Computed values

PET-MAD-S 1.6 (machine-learned potential) predicts that cubic AgScCs₂Cl₆ (space group Fm-3m, cubic) has an E_form of -2.12 eV atom⁻¹. BEEF-vdW predicts that InGaSSe (space group P63mc) has an E_form of -0.55 eV atom⁻¹. HSE06+D3(BJ) gives WSnS2Se2 (space group R3m) (remark: doubtful: it includes the strain energy of another functional's geometry) an E_form of -0.36 eV atom⁻¹. optPBE-vdW gives monoclinic Sn₃PdNi₃ (space group Cm, monoclinic) (remark: doubtful: it includes the strain energy of another functional's geometry) an E_form of -0.15 eV atom⁻¹. SevenNet-l3i5 (machine-learned potential) predicts that monoclinic Cu₂MgSiSSe₃ (space group Cm, monoclinic) (Cm order with 50% unlike pairs) has an E_form of -0.56 eV atom⁻¹. HSE06+D3(BJ) predicts that triclinic MoV₂Se₆ (space group P1, triclinic) (P1 order) (remark: doubtful: it includes the strain energy of another functional's geometry) has an E_form of -0.68 eV atom⁻¹. rev-vdW-DF2 gives trigonal ReW₂S₄Te₂ (space group P3m1, trigonal) an E_form of -0.52 eV atom⁻¹. r2SCAN gives tetragonal Ir₄Mn₃ (space group I4/mmm, tetragonal) (remark: doubtful: it includes the strain energy of another functional's geometry) an E_form of 0.00 eV atom⁻¹. MS2 gives SbGaBr6 (space group R-3) (remark: doubtful: it includes the strain energy of another functional's geometry) an E_form of -0.68 eV atom⁻¹. HSE06+D3(BJ) gives monoclinic C₄O₆ (space group P2₁/c, monoclinic) (remark: doubtful: it includes the strain energy of another functional's geometry) an E_form of -0.72 eV atom⁻¹. HSE06 gives tetragonal AlGaIr₄Co₂ (space group P4/mmm, tetragonal) an E_form of -0.58 eV atom⁻¹. PBEsol gives orthorhombic Ni₄Ru₂NbTa (space group Pmm2, orthorhombic) an E_form of -0.30 eV atom⁻¹. optPBE-vdW predicts that orthorhombic MnScGe (space group Pnma, orthorhombic) (remark: not the ground state) has an E_form of -0.53 eV atom⁻¹. PBEsol gives Pd5GaP (space group P4/mmm) an E_form of -0.61 eV atom⁻¹. MACE-MPA-0 (machine-learned potential) predicts that LiZn2AlO4 (space group I-42m) has an E_form of -2.21 eV atom⁻¹. vdW-DF-C09 predicts that WCo2 (space group C2/m) (remark: doubtful: it includes the strain energy of another functional's geometry) has an E_form of -0.02 eV atom⁻¹.